* In₂PI in P3m1: PBE+D3(BJ) cell volume per atom 28.7 Å³ per atom
* Pt₃SSe₅ in R3, +3% (0001) biaxial strain: PBE+D3(BJ) lattice parameter a 6.668 Å, unit-cell parameter c 13.87 Å, crystal density 9.439 g/cm³, average nearest-neighbour interatomic distance 2.504 Å, shortest Pt–neighbor distance in the first coordination shell 2.453 Å, maximum distance from Pt to its first-shell neighbors 2.553 Å